[r²SCAN+U] Ca2CrNbO6(10-1) slab (space group P21/c), outermost layer 2 O, subsurface O, from the bulk band edges: electron affinity (EA) = 2.99 eV
[r2SCAN] BiMnSnO6 (space group P42nm), (210) surface, ending in O over O, O (out of BiMnSnO2) and BiMnSn, from the bulk band edges: electron affinity (EA) = 6.14 eV
[HSE06] MnV2O6(110) slab (space group C2/c), outermost layer O (out of VO), subsurface V (out of VO) and 2 O, from the bulk band edges: electron affinity (EA) = 5.51 eV
[r2SCAN] ThPtSn(111) slab (space group F-43m), outermost layer Th, subsurface Pt, from the bulk band edges: electron affinity (EA) = 1.71 eV
[r2SCAN] LiZn(CO3)(OH) (space group Pmn21), (010) surface, ending in O over Zn, from the bulk band edges: electron affinity (EA) = 2.63 eV
[r2SCAN] Ge2TeSe (space group R-3m), (0001) surface, ending in half a plane of Ge over Se, from the bulk band edges: electron affinity (EA) = 3.97 eV
[HSE06] BaGe2P2(001) slab (space group P42mc), outermost layer a half-occupied layer of Ba, subsurface Ba and 2 Ge, from the bulk band edges: electron affinity (EA) = 1.35 eV
[r²SCAN+rVV10] ordered Mg0.5Cd0.5Te(100) slab (space group Pmn21), outermost layer MgCdTe2, subsurface MgCdTe2, from the bulk band edges: electron affinity (EA) = 3.73 eV
[HSE06] Cu2ZrTe2S (space group C2/m), (20-1) surface, ending in TeS over Zr, from the bulk band edges: electron affinity (EA) = 4.00 eV
[HSE06] Sr2ZrTiO6(001) slab (space group I4/m), outermost layer Sr2O2, subsurface ZrTiO4, from the bulk band edges: electron affinity (EA) = 0.49 eV
[HSE06] A-site-ordered perovskite CaCu3Mn4O12(310) slab, outermost layer Cu (out of Cu2Mn2), subsurface 3 O, from the bulk band edges: electron affinity (EA) = 5.10 eV
[HSE06] Gd5Y3O12(011) slab (space group I212121), outermost layer GdO3, subsurface GdY, GdO3 and GdO2, from the bulk band edges: electron affinity (EA) = 0.22 eV